{"formula": "MnPt₇", "sg": "I4/mmm, No. 139", "case": "V_Mn⁰, 32-atom cell", "xc": "HSE03", "remark": "doubtful", "total magnetization of the cell [μB]": 13.84}
{"formula": "SrAgTeF", "sg": "P4/nmm, No. 129", "case": "(100)-oriented surface, 8.6 Å film", "xc": "r2SCAN", "electron affinity [eV]": 2.16}
{"formula": "Na₆OTe₂", "sg": "P3̄m1, No. 164", "case": "V_Na⁰, 27-atom cell, from the pure elements", "xc": "PET-OMat-S (machine-learned potential)", "formation energy E_f [eV]": 1.57}
{"formula": "CoAsP", "sg": "P2₁/c, No. 14", "xc": "optPBE-vdW", "remark": "doubtful: it includes the strain energy of another functional's geometry", "ΔE_f [eV atom⁻¹]": -0.38}
{"formula": "Cs₄TlCl₅", "sg": "I4, No. 79", "xc": "r²SCAN+SOC", "remark": "doubtful: it includes the strain energy of another functional's geometry", "ΔE_f [eV atom⁻¹]": -2.01}
{"formula": "RbCuO2", "sg": "Cmcm", "case": "(100) surface, 4.9 Å film", "xc": "PBEsol", "electron affinity [eV]": 2.01}
{"formula": "Li₂O", "sg": "P4₂/mnm, No. 136", "case": "(101)-oriented surface, 12.4 Å film", "xc": "TASK", "ionization potential [eV]": 3.81}
{"formula": "CrMoCN", "sg": "P3m1, No. 156", "xc": "PET-OMat-S (machine-learned potential)", "average volume per atom [Å^3/atom]": 9.4}
{"formula": "LuPtAl", "sg": "Pnma, No. 62", "xc": "r2SCAN", "cell parameter a [angstrom]": 6.732, "unit-cell edge length b [angstrom]": 4.352, "c-axis length [angstrom]": 7.663}
{"formula": "Mg5PdIn", "sg": "P4/mmm", "case": "Hg substituting for In, 1 in 4", "xc": "HISS", "D(E) averaged from about 0.4 eV below to about 0.4 eV above E_F [states/eV per atom]": 0.305}
{"formula": "LaPt₄CuGa₂", "sg": "R3̄m, No. 166", "case": "(112̄0)-oriented surface, 10.6 Å film", "xc": "r2SCAN", "mean nearest-neighbour (NN) spacing [angstrom]": 2.603, "vertical distance between the film's topmost and bottommost nuclei [angstrom]": 8.597, "shortest interatomic distance [angstrom]": 2.484}
{"formula": "MgZn₂S₂Te", "sg": "Imm2, No. 44", "xc": "PBEsol", "transverse wave speed c_T in a polycrystalline solid [km/s]": 2.309, "Debye temperature Θ_D from the average sound velocity [K]": 270.7}
{"formula": "Sr₂PdAg", "sg": "P2₁/m, No. 11", "case": "(010)-oriented surface, 4.6 Å film", "xc": "HSE06", "calculated E_g [eV]": 0.00}
{"formula": "AuGaS2", "sg": "R-3m", "case": "(11-20) surface, 5.4 Å film", "xc": "optPBE-vdW", "remark": "doubtful: the cell's symmetry or starting geometry may have kept it from a lower structure", "electron affinity [eV]": 4.88}
{"formula": "Ta3Se12I", "sg": "P4/mnc", "xc": "HSE06", "remark": "doubtful: the cell's symmetry or starting geometry may have kept it from a lower structure", "calculated E_g [eV]": 0.51}
{"formula": "Ag₇In₆", "sg": "R3̄m, No. 166", "case": "(101̄1)-oriented surface, 4.8 Å film", "xc": "PBEsol", "electron work function [eV]": 4.22}